[r²SCAN+rVV10] bare amorphous HfO2, top Hf atom (originally bonded to 5 O) carrying 4 tfac (the surface has 4 H on its O atoms; tfac = trifluoroacetylacetonate), 1.19 nm² cell (remark: a state may be metastable; crowded by its periodic images; one patch of a glass that a learned potential made): q_Bader(Hf) = 2.80 e, net Bader charge of all ligands = -2.98 e, outward displacement Δz of the hafnium atom = 2.56 angstrom, minimum Hf-surface bond length = 2.10 angstrom, number of unbroken bonds between the Hf atom and the surface = 2